Simulation summary

Ru(0001), with a full layer of H in fcc hollows, surface Ru atom (bonded to 2 H and 9 Ru, and to Si of the adsorbate; 0.1 Å above the adsorbate-free surface's top heavy atom; one of 2 alike) beside intact adsorbed SiCl2, coverage 0.99 per nm²; r²SCAN ΔSCF on r²SCAN+rVV10 geometries (remark: its lab check passed, but had no case like this; a bond of the surface opens); Ru 3d5/2 core-level binding energy relative to EF (calibrated against one experimental peak): 279.80 eV; Ru 3d5/2 BE shift from the substrate signal: -0.20 eV; initial-state contribution to the Ru 3d5/2 core-level shift relative to the substrate peak: -0.28 eV; Ru 3d5/2 core-level shift from the substrate line (final-state part only): 0.08 eV